Calculated properties

| formula | symmetry | case | functional | remark | result |
|---|---|---|---|---|---|
| nickel titanium tin oxide Ni₂TiSnO₆ | No. 146 | - | MACE-MPA-0 (machine-learned potential) | - | elastic constant C44 79.19 GPa |
| vanadium tungsten nitride VWN₂ | No. 44 | - | r2SCAN | - | a-axis length 2.813 Å; cell parameter along the b axis 5.489 Å; unit-cell parameter c 4.853 Å; calculated density 11.65 g/cc; ⟨dNN⟩ 2.112 Å; minimum distance between any two atoms 2.110 Å |
| TaZrTi₂Ge₄Si₄ | No. 21 | - | LDA | - | calculated VBM–CBM gap 0.00 eV |
| Ti2ReRu | Fm-3m | - | PBE | - | density of states within about 0.2 eV of the Fermi energy 0.742 states/eV per atom; mean carrier speed at the Fermi energy 4.531 10⁵ m/s |
| rhombohedral BaTiO3 | R3m | La substituting for Ba, 25% La | revPBE | doubtful | total magnetic moment per cell 0.252 μ_B; maximum atom-resolved spin moment 0.051 μ_B |
| beta-zirconium nitride chloride | - | - | rev-vdW-DF2 | - | effective mass of electrons 0.86 m₀ |
| palladium ruthenium platinum silicide Pd₃Ru₂PtSi₃ | No. 38 | - | LAK | doubtful: it includes the strain energy of another functional's geometry | enthalpy of formation -0.46 eV/atom |
| cobalt palladium silicide CoPdSi₂ | No. 4 | (001) facet, 9.2 Å film | PBEsol | - | ⟨dNN⟩ 2.329 Å; extent of the slab's atomic coordinates along the surface normal 8.082 Å; minimum distance between any two atoms 2.269 Å |
| platinum nickel silicide PtNiSi | No. 216 | - | SevenNet-l3i5 (machine-learned potential) | - | frequency of the lowest Γ-point optical mode (negative values denote imaginary frequencies) 158.9 1/cm |
| BiSb3S3Te3 | R3m | - | r2SCAN+D3(BJ)-ATM | - | calculated largest Eg near the Fermi energy 0.514 eV; calculated HOMO-LUMO gap 0.514 eV |
| CuAlTe2 | I-42d | (110) surface, 10.8 Å film | PET-OMat-S (machine-learned potential) | - | E_surf 0.32 J/m2 |
| indium gallium nitride In₃GaN₄ | No. 156 | neutral Ga vacancy (VGa), 32-atom cell, from the pure elements | MACE-MPA-0 (machine-learned potential) | - | formation enthalpy 5.56 eV |
| Zn₂MgSeTe₂ | No. 44 | (100) facet, 6.4 Å film | PBE+D4 | - | E_vac − E_VBM 5.16 eV |
| Al4AsP2Sb | Amm2 | - | PBE | - | enthalpy of formation -0.42 eV/atom |
| yttrium scandium indium nitride YScInN₃ | No. 44 | (010) facet, 4.7 Å film | PBE | - | ⟨dNN⟩ 2.253 Å; extent of the slab's atomic coordinates along the surface normal 2.605 Å; minimum distance between any two atoms 2.154 Å |
| K2ClBr | R-3m | (11-20) surface, 9.0 Å film | PBEsol | - | ⟨dNN⟩ 3.073 Å; extent of the slab's atomic coordinates along the surface normal 6.931 Å; minimum distance between any two atoms 3.025 Å |